DFT results

Task: estimate the r2SCAN meta-GGA result for PbZrSi2O7 (space group C2) (remark: doubtful).
Answer: hole mass (harmonic mean over directions) 1.815 m_e

Q: What does HSE06 hybrid DFT give for Ca2ZnSb2 (space group #12)?
A: The calculated smallest direct gap is 0.294 eV.